Computed values

When the Y adatom on Al/Y-terminated C15 Al2Y(110) (most stable bulk-truncated termination) is calculated with RPBE (remark: not checked against measurements; its lowest form is Y on Al's site plus Al adatom; uses lower magnetic states in which it wasn't relaxed; this ideal face wouldn't be stable in equilibrium), the E_f,eff (300 °C, stoichiometric bulk reference) is 0.35 eV.

We ran r2SCAN on an In atom (bonded to 5 O; 3.11 Å from the defect) at interstitial H (charge -1; as a hydroxyl; nearest metals Ga at 2.4 Å, In at 2.8 Å, In at 2.9 Å, In at 3.1 Å and Ga at 3.1 Å) in amorphous InGaZnO_x (In/Ga/Zn molar ratio 3/2/1) (remark: such values missed their lab check, which had only other elements; a learned potential made the glass; metals trap two of the electrons, and in HSE06 such forms are almost never as stable as charge +1; includes a lasting rearrangement of the glass) and found that its ¹¹⁵In NMR quadrupolar coupling parameter C_Q is -146 MHz and its asymmetry parameter of the nuclear quadrupole interaction is 0.79.

When an O atom (neighbours Ga at 1.85 Å (which has 4 O), In at 2.08 Å (5 O), In at 2.19 Å (4 O); 3.0 Å from the defect) at an O vacancy holding one H (charge 0; as H on metal; the missing O was bonded to 2 In and 1 Ga; nearest metals In at 1.9 Å, Ga at 2.0 Å, In at 2.2 Å, Zn at 3.9 Å and Zn at 3.9 Å) in amorphous InGaZnO4 of low density (5.53 g/cm³) is calculated with LAK on r2SCAN geometries (remark: a learned potential made the glass; this form is never the stable one in HSE06), the s-channel spin population in the atom's projector augmented-wave sphere is 0.007 electrons and the spin-up minus spin-down p occupancy of the atom's PAW sphere is 0.051 electrons.

When interstitial fluorine in amorphous indium gallium zinc oxide (In:Ga:Zn = 5:1:6) (EF at the CBM, referenced to ½F2) is calculated with HSE06 (remark: a learned potential made the glass; not checked against measurements), the std. dev. of formation energy over sites, q = -1 is 0.27 eV.

We ran transition-state theory on RPBE//r2SCAN+rVV10 on the reaction O-H* + SiH4 → O-SiH3* + H2 (first ligand exchange) on α-cristobalite SiO2(101) with 4.9 single silanols per nm² (1.63 nm² cell) (remark: r2SCAN+rVV10 missed its lab check on barriers) and found that its log10 of the reaction rate per free site in s⁻¹ from the gas at 1 Torr and 100 °C is -21.6, its log10 of the reaction rate per free site in s⁻¹ from the gas at 1 Torr and 200 °C is -16.5, its log10 of the reaction rate per free site in s⁻¹ from the gas at 1 Torr and 300 °C is -13.2 and its log10 of the reaction rate per free site in s⁻¹ from the gas at 1 Torr and 400 °C is -10.9.

When the point defect As_Hf in baddeleyite-type HfO2 (net magnetization 1 μB (q = -4), 0 μB (q = -5)) is calculated with DD-r2SCAN (remark: it has rearranged away from the named sites; one charge is never the lowest (negative U)), the (5−/4−) thermodynamic transition level above the valence band edge is 5.11 eV and the (5−/4−) thermodynamic transition level below the conduction band edge is 1.47 eV.

We ran PBEsol on r2SCAN+rVV10 geometries on a (110) superlattice of perovskite SrTiO3 and LaAlO3 (3 and 1 cation planes in turn, stress-free, space group Pmma, pseudocubic axes a ≤ b) (remark: not checked against measurements) and found that its mean Z*aa(Sr) is 2.58 e, its average Z*bb(Sr) is 2.58 e, its site-averaged BEC of Sr along c is 2.54 e, its mean Z*aa(La) is 4.35 e, its average Z*bb(La) is 4.35 e and its site-averaged BEC of La along c is 4.29 e.

We ran r2SCAN+rVV10 on the band of the O-H stretch of OH bonded to two Al (the higher in wavenumber of 2 such; 2 modes per cell) at the reacting site before the step O-H* + Hf(OMe)4 → O-Hf(OMe)3* + MeOH on hydroxylated α-Al2O3(0001), with 15.3 bridging OH per nm² (1.4 nm² cell) and found that its mean bond length ⟨r⟩ of the stretching bonds is 0.957 Å and its bond-parallel Cartesian force constant k∥ between the two bonded atoms is 51.1 eV/Å².

When *C2H4 → *CH2CH + *H over Ru(10-11) is calculated with harmonic transition-state theory on RPBE//rev-vdW-DF2, the 200 °C forward rate constant, log10(k/s⁻¹) is 9.7, the 300 °C forward rate constant, log10(k/s⁻¹) is 10.3, the 400 °C forward rate constant, log10(k/s⁻¹) is 10.7, the log10 of the backward rate constant in site⁻¹ s⁻¹ at 300 °C and unit coverages is 7.1 and the log10 of the fraction of gas-phase collisions with the surface that lead to reaction at 300 °C is -0.2.

When an In atom (neighbours O at 2.13, 2.20, 2.22, 2.33 and 2.34 Å; H at 1.75 Å; nearest metal Zn at 3.03 Å; 1.75 Å from the defect) at interstitial H (charge -1; as H on metal; nearest metals In at 1.8 Å, Ga at 2.6 Å, Zn at 2.7 Å, Zn at 2.7 Å and In at 2.7 Å) in amorphous In-Ga-Zn oxide (In:Ga:Zn = 2:1:1) is calculated with r2SCAN (remark: not checked against measurements; a learned potential made the glass; usually not the lowest form at this charge; includes a lasting rearrangement of the glass; without the cell's charged background, about 0.2 eV higher per unit of positive charge; with the core hole its sign may differ), the initial-state contribution to the In 1s binding energy shift from the average over In atoms in the defect-free film is -0.05 eV and the ΔEB(In 1s, initial state) with respect to the same site in the defect-free cell is -0.34 eV.

We ran r2SCAN+rVV10 on an unsupported (101) nanosheet comprising 7 cationic layers of orthorhombic Pbcn-Hf0.5Zr0.5O2 (Miller indices referred to a 4.9 × 5.7 × 5.2 Å cell, alternating Hf and Zr planes, clean surface) (remark: the same calculation in HSE06 missed its lab check; the k-mesh can miss a band edge) and found that its mean bulk-based ionization potential (IP) of the top and bottom surfaces is 7.07 eV.

When a surface Ru atom (bonded to H, 6 Al and 4 Ru; level with the adsorbate-free surface's top heavy atom; one of 2 alike) beside reacted H2S (split into S (on Al and Ru) and 2 × H (on Ru)) on bare RuAl(110) (coverage 1.00 per nm²) is calculated with PBEsol ΔSCF on r2SCAN+rVV10 geometries (remark: its lab check passed, but had no case like this; other products may be lower), the Ru 3d5/2 binding energy shift relative to the substrate peak is -0.03 eV.